Computed values

formula, symmetry, functional, volume scaling exponent of the magnetic moment, inverse volume compressibility [GPa]
orthorhombic LaNi2O8Sr3, "Amm2, No. 38", r²SCAN+U, 2.35, 134
hexagonal Ag2O9P3, "P6_3/mcm, No. 193", r2SCAN meta-GGA, 0.07, 77.9
tetragonal RhSc2Zr, "P4/mmm, No. 123", r2SCAN meta-GGA, 0.10, 95.1
hexagonal Au3Ti2Zr3, "P6_3/mcm, No. 193", r2SCAN meta-GGA, 0.33, 139
tetragonal Mn2P2Zr, "I4/mmm, No. 139", r2SCAN meta-GGA, 3.19, 126
tetragonal GeY, "I4_1/amd, No. 141", r2SCAN meta-GGA, -1.06, 80.8
triclinic Co5Fe2, "P-1, No. 2", r2SCAN meta-GGA, 0.40, 202
cubic Fe4VZr, "F-43m, No. 216", r2SCAN meta-GGA, 1.06, 139